Calculated properties

Compound	Space group	Case	Theory	Remark	Result
bare Mo(110) surface	-	reaction [C4H9O3P]H* + MoOCl4 → [C4H9O3P]MoOCl3* + HCl at a full inhibitor layer of butylphosphonic acid (bound by BuPO3H2 → PC4H10O3* + ½ H2; 5.9 per nm²), less one molecule per cell,, 1.54 nm² cell, gas at 10 Pa	transition-state theory on r2SCAN+rVV10	not checked against measurements; each molecule is taken to wait as the bound ion; from a constrained structure, not a true saddle; its electronic state is in doubt; the adsorbed precursor is ionized, so this holds only at about one per cell; the reference layer relaxed to a lower form; with estimated vibrations	log₁₀ of the Arrhenius prefactor for the surface reaction starting from the adsorbed state, in s⁻¹, at 400 °C 12.2; lg(k/s⁻¹) for the reaction starting from the adsorbed state, 400 °C -12.7
the gas-phase dissociative ionization e⁻ + c-C5HF7 → C5F7 (SMILES FC1=[C]C(F)(F)C(F)(F)C1(F)F) + H⁺ + 2 e⁻	-	parent molecule: 1,3,3,4,4,5,5-heptafluorocyclopentene	ωB97M-V//ωB97X-D3(BJ)	-	0 K thermochemical threshold energy 18.59 eV
amorphous Si4O5N2	-	one HCl molecule, at one cell's bottleneck, in a ring of 7 Si, 1 N and 6 O atoms, centred 2.02 Å from the nearest atom of the undisturbed glass, closest contact H to O 2.05 Å, at the transition state	r2SCAN+rVV10	a learned potential made the glass; for the intact gas, which may also react with the glass	highest harmonic frequency of the guest (host atoms fixed) 2860 cm⁻¹; 2nd highest guest harmonic frequency in the frozen-host approximation 690 cm⁻¹; 3rd highest guest harmonic frequency in the frozen-host approximation 470 cm⁻¹; 4th highest guest harmonic frequency in the frozen-host approximation 310 cm⁻¹; 5th highest guest harmonic frequency in the frozen-host approximation 230 cm⁻¹
RhO + Br channel of gas-phase RhOBr dissociation	-	-	r2SCAN-D4//ωB97X-D3(BJ)	not checked against measurements	bond dissociation energy at 0 K 3.03 eV
dissociation of adsorbed CH2NH into adsorbed CH2N and H on the Al/Ir-terminated IrAl(110) surface	-	-	RPBE//rev-vdW-DF2	not checked against measurements	reaction energy with each species adsorbed separately -0.25 eV
AlI3/Al3Sc(111) with mixed Al/Sc termination	-	-	r2SCAN+rVV10//rev-vdW-DF2	the same calculation in rev-vdW-DF2 missed its lab check on binding energies	harmonic free energy of adsorption at 10 Pa and 200 °C -1.23 eV; harmonic free energy of adsorption at 10 Pa and 300 °C -0.97 eV; harmonic free energy of adsorption at 10 Pa and 400 °C -0.71 eV
Hf-site co-substituted SrHfO3 perovskite (1 Sc + 1 Ta, 8-f.u. cell)	-	lowest arrangement found, stress-free, space group P-1	DD-PBE0 on r2SCAN+rVV10 geometries	not checked against measurements	computed bandgap 5.59 eV
amorphous mixed oxide of indium, gallium and zinc in the atomic proportions 1:3:6	-	Zn atom (bonded to 4 O; 2.60 Å from the defect) at an O vacancy holding two H (charge +2; as one H on metal and a hydroxyl; the missing O was bonded to 1 Ga and 3 Zn; nearest metals Ga at 1.7 Å, Zn at 2.0 Å, Zn at 2.1 Å, Zn at 2.4 Å and Ga at 3.3 Å)	LAK on r2SCAN geometries	such values missed their lab check; a learned potential made the glass; includes a lasting rearrangement of the glass	C_Q (e²qQ/h) of ⁶⁷Zn 17.6 MHz
wurtzite AlN with Er on 50% of the cation sites	-	stress-free, one quasi-random Al24Er24N48 cell	DFT-PBEsol	the same calculation in r2SCAN+rVV10 missed its lab check	electromechanical coupling coefficient k_t² 25.2 %
the gas-phase dissociative electron attachment e⁻ + SnH(NH2) → SnH⁻ + NH2	-	-	ωB97M-V//ωB97X-D3(BJ)	not checked against measurements	0 K thermochemical threshold energy 2.09 eV
the reaction Al(CH3)2Cl* + TiBr4* → Al(CH3)2BrCl* + TiBr3* on Al-terminated Al3Ti(110)	-	-	harmonic transition-state theory on rev-vdW-DF2	this method missed its lab check on barriers; the program warned about an electronic state; only an estimate, as no saddle converged	log10 kb (s⁻¹ per site, unit coverages) at 300 °C 8.5
CHCH2CH2C* dissociation to CCH2CH2C* + H* at the (111) surface of iridium	-	-	rev-vdW-DF2	this method missed its lab check; the saddle has no imaginary mode on a rigid slab	activation energy (Ea) relative to the adsorbed reactant state 0.01 eV
an O vacancy in amorphous In-Ga-Zn oxide (In:Ga:Zn = 10:1:1)	-	177-atom sample no. 6, Fermi level at the conduction band minimum, against ½O2	DD-PBE0	a learned potential made the glass; not checked against measurements; corrected for the glass's own relaxation	combined formation (lowest) and long-range migration energy, E_f + Eb, in the +2 charge state 2.66 eV
gas-phase DEA pathway from In(O2CH)3 to the fragment anion O2CH⁻ and its neutral counterpart In(O2CH)2	-	-	ωB97M-V//ωB97X-D3(BJ)	not checked against measurements	0 K thermochemical threshold energy 0.72 eV
alpha-AlF3	R-3c	copper atom occupying an aluminum lattice site	hybrid DFT (HSE06)	this method missed its lab check on levels	FWHM at 300 K of the luminescence from electron capture by a centre of charge 0 0.94 eV
Si in place of one Mo atom 0.1 Å below the Mo/Si-terminated tetragonal MoSi2(110) surface	-	-	RPBE on rescaled rev-vdW-DF2 geometries	the same calculation in rev-vdW-DF2 missed its lab check on pure metals	ΔE_sub (Si from Si(s), Mo to Mo(s)) 1.59 eV; energy of the impurity at this site relative to the same kind of site 4.6 Å deep (negative means more stable here) -2.87 eV